First-principles data

| compound | space group | theory | theoretical E_gap [eV] |
|---|---|---|---|
| Ta₄TiC₅ | I4/m | r2SCAN meta-GGA | 0.00 |